DFT results

Ga6Co5Os (Immm); PET-OMat-S (machine-learned potential); lowest Γ-point phonon frequency excluding acoustic modes (imaginary reported as negative): 92.28 cm^-1
CuLa3 (Imm2); r²SCAN; electronic DOS in a window of about ±0.2 eV centered on the Fermi energy: 1.068 states/eV per atom; average electron speed at the Fermi level: 2.760 10⁵ m/s; relative energy vs. the Pnma polymorph: 36.93 meV/atom
GaNiHf (P-62m), +3% uniaxial deformation along [0001], cell otherwise fixed; WC; electronic DOS in a window of about ±0.2 eV centered on the Fermi energy: 0.410 states/eV per atom
InScY2O6 (R-3); GGA-PBEsol; CBM effective mass: 0.43 m₀